## Am₄NiCu₃ [Pm, No. 6]
DFT-r2SCAN results
volume magnetization μ_0M: 1.87 T
P(E_F): 45 %

## elpasolite Cs₂KGdCl₆
r2SCAN+rVV10 results
volume magnetization μ_0M: 0.24 T

## In3NpBr6 [P21/c]
r2SCAN+U results
volume magnetization μ_0M: 0.13 T

## SrNp₄O₁₂ [C2/m, No. 12]
DFT-r2SCAN results
volume magnetization μ_0M: 0.16 T
P(E_F): 100 %

## RuBr3 [P63/mcm]
r2SCAN+rVV10 results
volume magnetization μ_0M: 0.032 T
P(E_F): -48 %

## CePuO₄ [R-3m, No. 166]
DFT-r2SCAN results
volume magnetization μ_0M: 0.59 T

## Cr₅Ga [Cmmm, No. 65]
DFT-r2SCAN results
volume magnetization μ_0M: 0.43 T
P(E_F): -31 %

## Zr2PdAl3 [P63/mmc]
DFT-r2SCAN results
volume magnetization μ_0M: 0.18 T
P(E_F): -35 %